[r2SCAN+rVV10] orthorhombic PdO2 in Cmce, no. 64: formation energy = -0.47 eV/atom
[r²SCAN] monoclinic In2Ba8Ge in C2/m, no. 12: formation energy = -0.40 eV/atom
[r2SCAN+rVV10] trigonal SnCdCaCl6 in P-31c, no. 163: formation energy = -1.78 eV/atom
[r2SCAN+U] orthorhombic VMg14CaO16 in Pmmm, no. 47: formation energy = -2.96 eV/atom
[r²SCAN] tetragonal AuCo4Ti5 in P4/mmm, no. 123: formation energy = -0.39 eV/atom
[r²SCAN] rhombohedral Fe8NbZr3 in R3m, no. 160: formation energy = -0.14 eV/atom
[r²SCAN] CsAtF2 in R-3m: formation energy = -2.04 eV/atom
[r2SCAN+rVV10] orthorhombic Mo2NbFeSe8 in Pmm2, no. 25: formation energy = -0.67 eV/atom
[r2SCAN+rVV10] C6Te2F12 in P21/c: formation energy = -1.32 eV/atom
[r²SCAN] orthorhombic Mo2O11P2 in Pnma, no. 62: formation energy = -2.17 eV/atom
[r²SCAN] Co3PdPt4 in Cmmm: formation energy = -0.12 eV/atom
[r²SCAN] Zn2GaSn in I-42d: formation energy = 0.11 eV/atom
[r²SCAN] orthorhombic Zn2Au10Sr in Fmmm, no. 69: formation energy = -0.29 eV/atom
[r2SCAN+U] triclinic Cu2CoMn3P6O24 in P1, no. 1: formation energy = -2.02 eV/atom
[r2SCAN+rVV10] orthorhombic Rb3BrF2 in Immm, no. 71: formation energy = -2.58 eV/atom
[r²SCAN] orthorhombic CuRhFe2 in Cmmm, no. 65: formation energy = -0.02 eV/atom
[r²SCAN] ZrNbRu2Si2 in Pm: formation energy = -0.84 eV/atom
[r²SCAN] tetragonal NbTi2Ge in P4/mmm, no. 123: formation energy = -0.44 eV/atom
[r2SCAN+rVV10] triclinic AuHg2CsCl8 in P-1, no. 2: formation energy = -0.97 eV/atom
[r2SCAN+U] tetragonal NiEu2O4 in I4/mmm, no. 139: formation energy = -2.59 eV/atom
[r²SCAN] Mg6Sn3Bi in Cmc21: formation energy = -0.14 eV/atom
[r²SCAN] tetragonal ZnAuMg2Ba in I4mm, no. 107: formation energy = -0.40 eV/atom
[r²SCAN] TiFeAl2 in P4/mmm: formation energy = -0.32 eV/atom
[r2SCAN+U] triclinic Fe2Li2Si4O11 in P-1, no. 2: formation energy = -2.68 eV/atom